Simulation summary

amorphous InGaZnO4 cooled from the melt at 270 K/ps, O atom (bonded to 1 In and 2 Ga at 1.87 to 2.13 Å), defect-free, quenched sample 3
functional: LAK on r2SCAN geometries
remark: such values missed their lab check; a learned potential made the glass
C_Q (e²qQ/h) of ¹⁷O: 3.68 MHz